[r2SCAN+rVV10] In2AsP in I-42d: average on-site force constant of In = 137 N/m, average on-site force constant of As = 157 N/m, average on-site force constant of P = 163 N/m
[r2SCAN+rVV10] CuAsO4 in C2/m: average on-site force constant of Cu = 439 N/m, average on-site force constant of As = 508 N/m, average on-site force constant of O = 279 N/m
[r2SCAN+rVV10] 6H-CdI2 in P3m1: average on-site force constant of Cd = 55 N/m, average on-site force constant of I = 53 N/m
[r2SCAN+rVV10] Ag3VSe2S2 in Cmm2: average on-site force constant of Ag = 75 N/m, average on-site force constant of V = 265 N/m, average on-site force constant of Se = 133 N/m, average on-site force constant of S = 150 N/m
[r2SCAN meta-GGA] Na2Sb2(C2O4)F6 in C2/c: average on-site force constant of Na = 60 N/m, average on-site force constant of Sb = 315 N/m, average on-site force constant of C = 849 N/m, average on-site force constant of O = 407 N/m, average on-site force constant of F = 120 N/m
[r2SCAN meta-GGA] Zr3Pd3Sb4 in I-43d: average on-site force constant of Zr = 94 N/m, average on-site force constant of Pd = 156 N/m, average on-site force constant of Sb = 141 N/m
[r2SCAN+rVV10] CsMgBr3 in P6_3/mmc: average on-site force constant of Cs = 20 N/m, average on-site force constant of Mg = 82 N/m, average on-site force constant of Br = 54 N/m
[r2SCAN meta-GGA] LiSrC3O3N3 in C2/c: average on-site force constant of Li = 75 N/m, average on-site force constant of Sr = 93 N/m, average on-site force constant of C = 856 N/m, average on-site force constant of O = 389 N/m, average on-site force constant of N = 598 N/m
[r2SCAN meta-GGA] AlZr3N2 in P6_3/mmc: average on-site force constant of Al = 88 N/m, average on-site force constant of Zr = 222 N/m, average on-site force constant of N = 191 N/m
[r2SCAN meta-GGA] Ba7Bi(BO3)6 in R-3: average on-site force constant of Ba = 96 N/m, average on-site force constant of Bi = 237 N/m, average on-site force constant of B = 584 N/m, average on-site force constant of O = 266 N/m
[r2SCAN meta-GGA] Cr2(CN2)3 in R-3c: average on-site force constant of Cr = 300 N/m, average on-site force constant of C = 883 N/m, average on-site force constant of N = 536 N/m
[r2SCAN+U] CaCu3Co4O12 in Im-3: average on-site force constant of Ca = 102 N/m, average on-site force constant of Cu = 381 N/m, average on-site force constant of Co = 412 N/m, average on-site force constant of O = 251 N/m
[r2SCAN+rVV10] GeSiS3 in P2_1/c: average on-site force constant of Ge = 94 N/m, average on-site force constant of Si = 304 N/m, average on-site force constant of S = 158 N/m
[r2SCAN meta-GGA] Hg3(AsO4)Br in P2_13: average on-site force constant of Hg = 107 N/m, average on-site force constant of As = 685 N/m, average on-site force constant of O = 220 N/m, average on-site force constant of Br = 48 N/m
[r2SCAN meta-GGA] In2TeO6 in Pnnm: average on-site force constant of In = 259 N/m, average on-site force constant of Te = 743 N/m, average on-site force constant of O = 233 N/m
[r2SCAN+rVV10] Ba2SnSb2 in Cmc2_1: average on-site force constant of Ba = 52 N/m, average on-site force constant of Sn = 87 N/m, average on-site force constant of Sb = 75 N/m
[r2SCAN meta-GGA] LaRhIn in P-62m: average on-site force constant of La = 78 N/m, average on-site force constant of Rh = 51 N/m, average on-site force constant of In = 90 N/m
[r2SCAN meta-GGA] TbBi2O4Br in P4/mmm: average on-site force constant of Tb = 191 N/m, average on-site force constant of Bi = 214 N/m, average on-site force constant of O = 155 N/m, average on-site force constant of Br = 35 N/m
[r2SCAN meta-GGA] rhombohedral Lu6UO12: average on-site force constant of Lu = 243 N/m, average on-site force constant of U = 664 N/m, average on-site force constant of O = 182 N/m
[r2SCAN meta-GGA] Ba3LuRu2O9 in P6_3/mmc: average on-site force constant of Ba = 81 N/m, average on-site force constant of Lu = 257 N/m, average on-site force constant of Ru = 556 N/m, average on-site force constant of O = 171 N/m
[r2SCAN+U] TiTa2O6 in P42/mnm: average on-site force constant of Ti = 195 N/m, average on-site force constant of Ta = 407 N/m, average on-site force constant of O = 207 N/m
[r2SCAN+U+rVV10] MoCl3 in P-31c: average on-site force constant of Mo = 240 N/m, average on-site force constant of Cl = 102 N/m
[r2SCAN meta-GGA] Ta2O5 in Cmcm: average on-site force constant of Ta = 566 N/m, average on-site force constant of O = 259 N/m
[r2SCAN+rVV10] SrSb2O4 in C2/m: average on-site force constant of Sr = 118 N/m, average on-site force constant of Sb = 317 N/m, average on-site force constant of O = 183 N/m
[r2SCAN+rVV10] BiSF in Pnma: average on-site force constant of Bi = 110 N/m, average on-site force constant of S = 108 N/m, average on-site force constant of F = 56 N/m
[r2SCAN+U] NiSnF6 in R-3: average on-site force constant of Ni = 229 N/m, average on-site force constant of Sn = 559 N/m, average on-site force constant of F = 145 N/m
[r2SCAN+U] CuMn2(PO4)3 in P-1: average on-site force constant of Cu = 147 N/m, average on-site force constant of Mn = 414 N/m, average on-site force constant of P = 948 N/m, average on-site force constant of O = 352 N/m
[r2SCAN meta-GGA] YNi2Ge2 in I4/mmm: average on-site force constant of Y = 94 N/m, average on-site force constant of Ni = 119 N/m, average on-site force constant of Ge = 170 N/m
[r2SCAN meta-GGA] Sm2Sn2O7 in Fd-3m: average on-site force constant of Sm = 195 N/m, average on-site force constant of Sn = 432 N/m, average on-site force constant of O = 203 N/m
[r2SCAN meta-GGA] Li7TaO6 in R3: average on-site force constant of Li = 89 N/m, average on-site force constant of Ta = 531 N/m, average on-site force constant of O = 197 N/m
[r2SCAN meta-GGA] Ba2YInO5 in Cmc21: average on-site force constant of Ba = 114 N/m, average on-site force constant of Y = 210 N/m, average on-site force constant of In = 264 N/m, average on-site force constant of O = 127 N/m
[r2SCAN meta-GGA] InB5O8(OH)2 in C2: average on-site force constant of In = 243 N/m, average on-site force constant of H = 143 N/m, average on-site force constant of B = 516 N/m, average on-site force constant of O = 430 N/m